Calculated properties

Ti3Zr3SiAs2 [P-62m] by DFT (PBEsol) → average DOS within approximately ±0.2 eV of the Fermi level 0.411 states/eV per atom, Hill-averaged shear modulus GH 89.91 GPa, Young's modulus E in the Hill approximation 224.8 GPa, elastic constant C11 263.5 GPa, elastic constant C12 94.45 GPa, elastic constant C13 98.26 GPa
Hf4CN3 [Cmmm], at the lattice parameters of Ti4CN3 by DFT (LDA) → average DOS within approximately ±0.2 eV of the Fermi level 0.212 states/eV per atom
cesium aluminate [I-42d], at the lattice parameters of RbAlO2 by revTPSS → theoretical min. direct gap 5.178 eV
PdSiSO2 [Pmma], at 4 GPa by rVV10 → lowest zone-center optical phonon frequency (negative if imaginary) 114.8 1/cm
mercuric hexafluorosilicate [R-3] by DD-r²SCANH → theoretical band-gap energy 8.39 eV
W2Ru3Ag3 [Amm2], on the lattice of W2Ru3Ir3 by hybrid DFT (HSE06) → average DOS within approximately ±0.2 eV of the Fermi level 0.402 states/eV per atom
IrPbCsH6 [P3m1] by DFT (LDA) → Hill-averaged shear modulus GH 13.06 GPa, Young's modulus E in the Hill approximation 33.34 GPa, elastic constant C11 55.15 GPa, elastic constant C12 21.33 GPa, elastic constant C13 12.15 GPa
RhTi2 [I4/mmm], -2.4% equibiaxial strain in (001) by hybrid DFT (HSE06) → mean magnitude of the group velocity on the Fermi surface 5.750 10⁵ m/s, E_strained − E_unstrained 18.01 meV atom⁻¹, mean in-plane stress σ∥ (positive = tensile) -8.006 GPa
SrBaAsI [R3m], -0.8% equibiaxial strain in (11-20) by DD-RSH-CAM → theoretical band-gap energy 2.48 eV
In2SnSe4 [R-3m] by SCAN+rVV10 → average DOS within approximately ±0.2 eV of the Fermi level 0.069 states/eV per atom
Ti2WTa2 [I4mm] by DFT (r2SCAN) → c-axis resistivity scaling figure of merit (ρ0λ) 10.82 10⁻¹⁶ Ω m²
SnAu2BaSe4 [I222] by TASK → electron band mass 0.56 mₑ
AsNO [Cc], at the lattice parameters of PNO by B1WC → theoretical band-gap energy 4.00 eV
WRu2Ge [P4/mmm] by hybrid DFT (HSE06) → average DOS within approximately ±0.2 eV of the Fermi level 0.443 states/eV per atom, mean magnitude of the group velocity on the Fermi surface 6.336 10⁵ m/s, Hill-averaged shear modulus GH 124.2 GPa, Young's modulus E in the Hill approximation 327.8 GPa, elastic constant C11 541.5 GPa, elastic constant C12 145.7 GPa
antifluorite dipotassium oxide by DFT (PBEsol) → lowest zone-center optical phonon frequency (negative if imaginary) 155.7 1/cm
LaHgSi [P63/mmc] by hybrid DFT (HSE06) → theoretical band-gap energy 0.00 eV
Sc4CdP4S [R3m] by DFT (r2SCAN) → mean atomic volume 25.8 A^3/atom
SrPdF6 [Fm-3m], +3% biaxial strain in the (001) plane by DFT (LDA) → E_strained − E_unstrained 13.93 meV atom⁻¹, mean in-plane stress σ∥ (positive = tensile) 3.922 GPa
Nb2Zr2CO3 [Cmmm] by DFT (r2SCAN) → density 7.564 g cm⁻³, average nearest-neighbour interatomic distance 2.209 Å, unit cell dimension a 6.090 Å, lattice constant b 9.000 Å, lattice parameter c 3.431 Å, average nearest-neighbor distance at the 6-coordinate O site 2.300 Å
HfCa6Se5S3 [Fmm2] by optB88-vdW → mean atomic volume 26.0 A^3/atom
MnCaF6 [R-3], ε_biax = +1.5% in the (0001) plane, all other strains zero by DFT (PBEsol) → lowest zone-center optical phonon frequency (negative if imaginary) 66.03 1/cm
LaZn3Ca2 [P4/mmm] by DFT (PBEsol) → average DOS within approximately ±0.2 eV of the Fermi level 0.816 states/eV per atom, ħω_p (directional average) 3.970 eV, ab-plane unscreened plasma frequency 4.333 eV, ωp ∥ c 3.119 eV, direction-averaged ρλ 14.49 10⁻¹⁶ Ω m², basal-plane ρλ 12.22 10⁻¹⁶ Ω m²
PdPtTa2 [Amm2] by hybrid DFT (HSE06) → average DOS within approximately ±0.2 eV of the Fermi level 0.636 states/eV per atom, mean magnitude of the group velocity on the Fermi surface 3.675 10⁵ m/s
CrTiN [P4/nmm] by HISS → mean atomic volume 10.0 A^3/atom
AlHgRbF6 [P312] by HISS+SOC (remark: without LO-TO splitting) → highest optical phonon frequency at Γ 566 1/cm
CoMg [Pm-3m] by HISS → average DOS within approximately ±0.2 eV of the Fermi level 0.303 states/eV per atom, spin polarisation of the electronic states near the Fermi level -13.51 %, maximum site-projected spin moment 1.947 μB
ScLuSe2O6F2 [Pm] by DFT (LDA) (remark: doubtful) → hole effective mass (harmonic mean over directions) 2.078 mₑ
Ga3GdO6 [R3], under uniaxial strain of +1.2% in the [0001] direction by MGGAC → maximum site-projected spin moment 6.794 μB
RhLiS2 [P-3m1] by r²SCAN+D3(BJ) → mean atomic volume 15.3 A^3/atom
KHCl2 [C2/c] by DFT (PBEsol) → θD from the mean sound velocity 163.2 K
NbBSe [R-3m], under uniaxial strain of +1.5% in the [1-100] direction by rVV10 → mean atomic volume 15.6 A^3/atom
CaCuC2 [Amm2] by DFT (PBEsol) → formation energy 0.06 eV/atom